* gas-phase dissociation SbH2Ph → SbH2 + Ph: PBE0-D3(BJ)//ωB97X-D3(BJ) (remark: not checked against measurements) BDE at 0 K 2.74 eV